DFT results

At the r2SCAN level, GaGeO2N [C2/m] shows an atomic volume of 10.6 Å³/atom.
At the r2SCAN level, Cu21OTe16 [#6] shows an atomic volume of 20.8 Å³/atom.
At the r2SCAN level, intermetallic YTh3In2 [#42] shows an atomic volume of 30.5 Å³/atom.
According to r2SCAN, Sc2TiB4N [R-3m] has an atomic volume of 9.8 Å³/atom.